Computed values

* alpha-Al2O3 in R-3c, Ca on Al's site next to N on O's site, charge +1, spin 1/2, about C1 symmetry, nucleus: O with 3 Al at 1.85 to 2.13 Å, 2.18 Å from the atom with the most spin: DD-PBE0 on HSE06 geometries (remark: this charge is never the stable one) ¹⁷O isotropic hyperfine coupling constant -102 MHz, ¹⁷O dipolar hyperfine coupling T (A∥ = a_iso + 2T) -41.3 MHz, eQV_zz/h at the ¹⁷O nucleus 3.52 MHz, spin-up minus spin-down electron count in the atom's Voronoi cell 0.242 electrons
* HfO2 in Pca21, Ti on Hf's site next to interstitial H, charge -2, spin 1/2, about C1 symmetry, nucleus: O with 2 Hf at 2.02 to 2.12 Å and 1 Ti at 2.12 Å, 2.12 Å from the atom with the most spin: PBEsol on HSE06 geometries (remark: the electron may be partly the host's own) ¹⁷O isotropic hyperfine coupling constant 2.97 MHz, ¹⁷O dipolar hyperfine coupling T (A∥ = a_iso + 2T) -2.16 MHz, eQV_zz/h at the ¹⁷O nucleus 1.59 MHz, spin-up minus spin-down electron count in the atom's Voronoi cell 0.018 electrons